Formula; Space group; System; Functional; Result
zinc-blende MgTe; -; +2.4% strain along the [110] axis, no transverse cell relaxation; r2SCAN; "mean distance to the nearest neighbour 2.813 Å; shortest distance from Te to its first shell of neighbours 2.813 Å; longest distance from Te to its first shell of neighbours 2.827 Å"
Ca2IrRhN2; Pmmm; on the lattice of Sr2IrRhN2; r2SCAN; "mean distance to the nearest neighbour 2.152 Å; mean distance from the Ca site to its 4 nearest neighbours 2.719 Å"
Heusler TiFe2Ge; -; using the TiFe2Si cell parameters; r2SCAN; "mean distance to the nearest neighbour 2.444 Å; mean distance from the Ge site to its 8 nearest neighbours 2.444 Å"
In4BAs5; #160; using the In4BSb5 cell parameters; r2SCAN; "mean distance to the nearest neighbour 2.635 Å; mean distance from the As site to its first shell of neighbours 2.743 Å"